Calculated properties

TaNbSb$_{2}$ (Imm2) was studied in r²SCAN+rVV10, where its net magnetization equals 0.00 μ_B/atom.